The zirconium interstitial in diamond cubic Si (space group No. 227) (charge +2, spin 1, about C3v symmetry, nucleus: Si with 4 Si at 2.33 to 2.36 Å, 4.85 Å from the atom with the most spin, mean of 3 alike) was studied in DD-PBE0 on HSE06 geometries, where its site spin magnetisation (Voronoi-cell integration) equals 0.014 electrons.

Within HSE06, F on O's site next to interstitial F in monoclinic HfO2 (space group P21/c) (charge -1, spin 1/2, on the O site with 3 Hf at a mean 2.08 Å, about C1 symmetry, nucleus: Hf with 7 O at 2.04 to 2.21 Å, 4.06 Å from the atom with the most spin) is found to have a site spin magnetisation (Voronoi-cell integration) of 0.019 electrons, a net s-electron spin within the atom's projector augmented-wave sphere of 0.001 electrons and a d-projected spin magnetization within the atom's PAW sphere of 0.017 electrons.

Within PBEsol on HSE06 geometries, a pair made of a carbon dopant on an oxygen site and a magnesium dopant on a silicon site in low quartz (SiO2) (charge -1, spin 1/2, about C1 symmetry, nucleus: Si with 3 O at 1.63 to 1.65 Å and 1 C at 1.79 Å, 1.79 Å from the atom with the most spin) is found to have a site spin magnetisation (Voronoi-cell integration) of 0.061 electrons.

The boron interstitial in zinc-blende Si0.5Ge0.5 (an ordered alloy, charge 0, spin 1/2, about Cs symmetry, nucleus: Si with 4 Ge at 2.32 to 2.41 Å, 2.32 Å from the atom with the most spin, mean of 2 alike) was studied in DD-PBE0 on HSE06 geometries (remark: this charge is never the stable one), where its site spin magnetisation (Voronoi-cell integration) equals 0.036 electrons.

Within HSE06, a manganese dopant on a silicon site in beta-Si3N4 (charge 0, spin 3/2, about Cs symmetry, nucleus: Mn with 4 N at 1.80 to 1.85 Å, part of the defect and with the most spin) is found to have a site spin magnetisation (Voronoi-cell integration) of 2.813 electrons, a net s-electron spin within the atom's projector augmented-wave sphere of 0.016 electrons, an integrated p spin density inside the atomic PAW sphere of 0.033 electrons and a d-projected spin magnetization within the atom's PAW sphere of 2.729 electrons.

An osmium dopant on a gallium site in InGaZnO4 (space group No. 10) (Ga and Zn ordered in rows, charge +2, spin 1/2, about Cs symmetry, nucleus: In with 6 O at 2.13 to 2.26 Å, 3.68 Å from the atom with the most spin, mean of 2 alike) was studied in HSE06, where its site spin magnetisation (Voronoi-cell integration) equals 0.003 electrons, its net s-electron spin within the atom's projector augmented-wave sphere equals 0.001 electrons, its integrated p spin density inside the atomic PAW sphere equals 0.002 electrons and its d-projected spin magnetization within the atom's PAW sphere equals 0.001 electrons.

A pair made of a boron dopant on a silicon site and the oxygen interstitial in 4H-SiC (4H polytype, charge 0, spin 1/2, on the hexagonal site of Si, about C1 symmetry, nucleus: Si with 4 C at 1.87 to 1.89 Å, 4.52 Å from the atom with the most spin) was studied in HSE06, where its site spin magnetisation (Voronoi-cell integration) equals 0.009 electrons, its net s-electron spin within the atom's projector augmented-wave sphere equals 0.001 electrons, its integrated p spin density inside the atomic PAW sphere equals 0.004 electrons and its d-projected spin magnetization within the atom's PAW sphere equals 0.001 electrons.

A lanthanum dopant on a hafnium site in ordered Hf0.5Zr0.5O2 (space group No. 7) (polar orthorhombic phase, Hf and Zr in alternate (001) planes, charge +1, spin 1, about C1 symmetry, nucleus: Hf with 7 O at 2.01 to 2.24 Å, 2.2 Å from the atom with the most spin) was studied in r2SCAN on HSE06 geometries (remark: a lower, rearranged state exists; the defect's images may have set the spin's place), where its site spin magnetisation (Voronoi-cell integration) equals -0.015 electrons.

Si on Sn's site in rutile SnO2 (space group P42/mnm) (charge +1, spin 1/2, about C2v symmetry, nucleus: Sn with 6 O at 2.03 to 2.24 Å, 2.24 Å from the atom with the most spin, mean of 2 alike) was studied in DD-PBE0 on HSE06 geometries, where its site spin magnetisation (Voronoi-cell integration) equals -0.006 electrons.

An iron dopant on a silicon site in Si2N2O (space group No. 36) (charge 0, spin 2, about C1 symmetry, nucleus: Si with 1 O at 1.62 Å and 3 N at 1.72 to 1.73 Å, 3.14 Å from the atom with the most spin) was studied in DD-PBE0 on HSE06 geometries, where its site spin magnetisation (Voronoi-cell integration) equals 0.010 electrons.

A pair made of a missing arsenic atom and the hydrogen interstitial in zinc-blende GaAs (charge +1, spin 1/2, about Cs symmetry, nucleus: Ga with 4 As at 2.45 to 2.46 Å, 4.08 Å from the atom with the most spin) was studied in DD-PBE0 on HSE06 geometries (remark: this charge is never the stable one), where its site spin magnetisation (Voronoi-cell integration) equals 0.026 electrons.